Simulation summary

DFT-PBEsol run on tetragonal RuNb, at a pressure of 3 GPa finished: electronic density of states near the Fermi level (within about 0.2 eV) = 1.141 states/eV per atom, avg. Fermi velocity vF = 4.737 10⁵ m/s
r2SCAN+D3(BJ) run on Au-Cu-In-Sn compound Au4CuIn2Sn (space group Pmm2) finished: electronic density of states near the Fermi level (within about 0.2 eV) = 0.329 states/eV per atom
PBE+D3(BJ) run on In2GaSe4 (indium gallium selenide), freestanding sheet, -1.5% in-plane biaxial strain finished: electronic density of states near the Fermi level (within about 0.2 eV) = 0.442 states/eV per atom
WC run on beta-AlLi finished: electronic density of states near the Fermi level (within about 0.2 eV) = 0.171 states/eV per atom, avg. Fermi velocity vF = 5.626 10⁵ m/s